## TaN [P-6m2], cleavage through a sheet of O on N sites in the (10-10) plane, WC-type structure, 2.95 O per nm² or 1 per 4 primitive cells of the plane, neutral cell, cut between atomic planes 1.70 Å apart, with N outermost on one side and Ta on the other
r²SCAN results
remark: not checked against measurements; r2SCAN probably overstates the clean faces' magnetism; the clean faces are a reconstruction, which may need heat to form
change in the relaxed work of separation per O atom (its segregation energy from the crystal to the new surface, negative if it embrittles): -2.54 eV
relative change in the relaxed work of separation (from the pure crystal's): -28.8 %
relaxed work of separation (both faces together): 2.97 J/m²

## cubic CoSi2 [#225], decohesion at a (111) layer of interstitial oxygen atoms, fluorite-type structure, 2.05 O per nm² or 1 per 4 primitive cells of the plane, neutral cell, cut between atomic planes 1.53 Å apart, with Si outermost on both sides
PBEsol on rescaled r2SCAN geometries results
remark: not checked against measurements
change in the relaxed work of separation per O atom (its segregation energy from the crystal to the new surface, negative if it embrittles): -1.50 eV
relative change in the relaxed work of separation (from the pure crystal's): -14.3 %
relaxed work of separation (both faces together): 2.93 J/m²